Simulation summary

Within HSE, orthorhombic ordered Zn0.5Cd0.25Hg0.25S0.75Se0.25 (space group Amm2, #38) (+1.5% biaxial strain in the (100) plane) is found to have a cell volume per atom of 24 A^3/atom.
rhombohedral LaCaTeSe (space group R3m, #160) was studied in DFT-LDA, where its cell volume per atom equals 28 A^3/atom.
orthorhombic BiCa2Sb2 (space group Immm, #71) (-1.2% biaxial strain in the (100) plane) was studied in HSE, where its cell volume per atom equals 30 A^3/atom.
Within CAM-B3LYP, trigonal ordered In0.5Ga0.5P0.25As0.75 (space group P3m1, #156) (+3.6% uniaxial strain along [0001]) is found to have a cell volume per atom of 25 A^3/atom.
Within vdW-DF3-opt2, monoclinic ReBa2H7 (space group Cm, #8) (-1.6% biaxial strain in the (001) plane) is found to have a cell volume per atom of 14 A^3/atom.
Within r2SCAN+rVV10, monoclinic TiZr2S5Se (space group Cm, #8) is found to have a cell volume per atom of 22 A^3/atom.
cubic AlGaZnNi (space group F-43m, #216) was studied in r²SCAN, where its cell volume per atom equals 13 A^3/atom.
Within AM05, CdZnIn4O8 (space group R3m) (+0.8% biaxial strain in the (0001) plane) is found to have a cell volume per atom of 14 A^3/atom.